DFT results

HSE06 on r2SCAN geometries gives an O atom (bonded to 1 In and 2 Ga; 2.63 Å from the defect) at an O vacancy (charge +2; the missing O was bonded to 2 In and 1 Ga; nearest metals In at 1.7 Å, Ga at 2.1 Å, In at 2.5 Å, Ga at 2.8 Å and Zn at 3.0 Å) in amorphous indium gallium zinc oxide with an atomic ratio of In:Ga:Zn = 2:3:1 (remark: such values missed their lab check; a learned potential made the glass; includes a lasting rearrangement of the glass) a quadrupole coupling C_Q of ¹⁷O of 5.86 MHz.

HSE06 on r2SCAN geometries gives an O atom (bonded to 2 Ga and 1 Zn; 3.83 Å from the defect) at interstitial H (charge -1; as H on metal; nearest metals Zn at 1.7 Å, Ga at 1.7 Å, Zn at 2.8 Å, Ga at 3.1 Å and Ga at 3.1 Å) in amorphous gallium zinc oxide with an atomic Ga:Zn ratio of 5:1 (remark: such values missed their lab check; a learned potential made the glass; usually not the lowest form at this charge) a quadrupole coupling C_Q of ¹⁷O of 6.04 MHz.